* the reactant complex of the gas-phase protolysis MoCl2F3 + HF → MoClF4 + HCl, doublet: ωB97X-D3(BJ) entropy minus the summed entropies of the isolated reactants, all at 1 bar and 298 K -130.7 J/(mol K), Hirshfeld fragment charge (first reactant) -0.12 e, net unpaired spin population on the atoms from the first reactant 0.99
* pre-reaction complex of the gas-phase protolysis RhF6 + CH3C(O)OH → Rh(CH3C(O)O)F5 + HF, quartet state: ωB97X-D3(BJ) entropy minus the summed entropies of the isolated reactants, all at 1 bar and 298 K -134.9 J/(mol K), Hirshfeld fragment charge (first reactant) -0.48 e, net unpaired spin population on the atoms from the first reactant 2.00
* pre-reaction complex of the gas-phase oxidative addition CuCl + HBr → CuHBrCl, spin multiplicity 1: ωB97X-D3(BJ) entropy minus the summed entropies of the isolated reactants, all at 1 bar and 298 K -114.3 J/(mol K), Hirshfeld fragment charge (first reactant) -0.22 e
* ligand-exchange intermediate for AlH(C2H5)2(g) + BH3(g) → AlH2(C2H5)(g) + BH2CH2CH3(g), 2S+1 = 1, both reactant-side and product-side bonds present: ωB97X-D3(BJ) entropy minus the summed entropies of the isolated reactants, all at 1 bar and 298 K -166.6 J/(mol K), Al–B distance for the extra bond between the two reactants 2.14 Å, Mayer bond order of the additional Al–B bond between the two reactants 0.40, Hirshfeld fragment charge (first reactant) 0.22 e